At the r2SCAN with HSE06 band edges level, a Tm dopant on a Mg site (Tm(Mg)) in MgF₂ (Pbcn) (remark: further charges may be stable) shows a unpaired electrons outside 4f shells (charge +1) of 0.00 and a unpaired electrons outside 4f shells (charge 0) of 1.